Formula  Space group  Case  Method  Remark  Result
TaSiC2  P63mc  -  DFT (r2SCAN)  -  electronic density of states near the Fermi level (within about 0.4 eV) 0.325 states/eV per atom
Ni2B  No. 140  -  DFT (r2SCAN)  -  electronic density of states near the Fermi level (within about 0.4 eV) 0.608 states/eV per atom
NiPtSi2  No. 31  (010) biaxial strain ε_∥ = -3.6%, ordered-cell indexing  DFT (PBE)  -  electronic density of states near the Fermi level (within about 0.4 eV) 0.289 states/eV per atom
ordered PbZr0.5Ti0.5O3  No. 99  neutral Pb vacancy defect, 30-atom supercell, referenced to the pure elements  DFT (PBE)  -  formation energy E_f 3.98 eV
In3Al3SbAs4P  No. 8  -  hybrid DFT (HSE06)  doubtful: it includes the strain energy of another functional's geometry  enthalpy of mixing ΔH_mix from the Cm end members In6SbAs4P and Al6SbAs4P 2.767 meV/atom
TaMn  Cmmm  (100) surface, 6.4 Å film  DFT (PBE)  -  electronic density of states near the Fermi level (within about 0.2 eV) 0.922 states/eV per atom; electron spin polarization in an energy window around E_F -7.99 %; largest local magnetic moment (spin contribution) 3.583 Bohr magnetons
Be2YN2Br  P-6m2  (11-20) surface, 9.4 Å film  DFT (r2SCAN)  doubtful: the cells may differ in a second way, such as a distortion that only some of them made, so their differences needn't come from the stated change  E_vac − E_CBM 2.36 eV
ZrS2  Pca21  -  DFT (r2SCAN)  -  conduction-band effective mass 1.03 m₀
YbC6  No. 194  neutral Yb vacancy defect, 56-atom supercell, C-rich conditions  RPBE  doubtful: it includes the strain energy of another functional's geometry  formation energy E_f -0.94 eV
ZrSi5C6  No. 146  neutral C vacancy defect (site 4 of 4), 24-atom supercell, referenced to the pure elements  revPBE  doubtful: it includes the strain energy of another functional's geometry  formation energy E_f 3.77 eV
RuO2  P42/mnm  neutral Ru vacancy, 24-atom cell, Ru-rich  MACE-MPA-0 (machine-learned potential)  -  formation energy E_f 3.04 eV
ordered In0.75Ga0.25Sb0.25P0.75  No. 160  -  DFT (PBEsol)  -  bulk elastic modulus 61 GPa
3R-MoS2  -  atomically thin sheet, 1L  PBE+D3(BJ)  -  energy of cleavage 0.53 J m-2
BaSr3Cu2O6  C2  Li substituting for Cu (site 1 of 2), 25% Li  DFT (PBEsol)  -  lattice parameter a 5.321 angstrom; unit-cell parameter b 12.70 angstrom; lattice parameter c 5.307 angstrom; average distance from the dopant site to its 4 nearest neighbors 2.066 angstrom; volume change per atom -0.157 %
Al2InN3 (1 1 0) surface  No. 36  slab thickness = 4.9 Å  DFT (PBE)  -  ionization potential (IP) 4.97 eV
ZrSnS2Se2  Pm  sheet, 2 layers  PBE+D3(BJ)  -  energy of cleavage 0.38 J m-2
MoTa3W4  No. 6  -  PET-OMat-S (machine-learned potential)  -  V/N 17.2 A^3/atom
SnPtS2Se2  P2/m  sheet, 1 layer  GLLB-SC  -  conduction-band effective mass 0.49 m₀
Zr4H7O  No. 215  Nb on the Zr site, 1-in-8 replacement  PET-OMat-S (machine-learned potential)  -  ΔE_sub 1.46 eV
InGaAl3As5  R3m  (11-20) surface, 6.2 Å film  PW91  -  E_vac − E_CBM 4.75 eV
ordered Zr0.5Ti0.5PtSi2  No. 6  neutral Zr vacancy defect, 32-atom supercell, referenced to the pure elements  MACE-MPA-0 (machine-learned potential)  -  formation energy E_f 2.53 eV
ZnMg2S3  No. 71  Au on the Zn site, 1-in-5 replacement  DFT (PBE)  doubtful  net magnetic moment of the simulation cell (spin only) 0.103 Bohr magnetons; largest local magnetic moment (spin contribution) 0.031 Bohr magnetons
ordered Sc0.5Al0.5N  No. 164  Ga on the Al site (site 1 of 2), 1-in-12 replacement  DFT (PBEsol)  -  lattice parameter a 3.026 angstrom; lattice parameter c 14.81 angstrom; average distance from the dopant site to its 6 nearest neighbors 2.125 angstrom; volume change per atom 0.480 %
TiSiO4  No. 65  -  PBE+U  -  directional harmonic mean hole mass ⟨1/m_h*⟩⁻¹ 1.676 m₀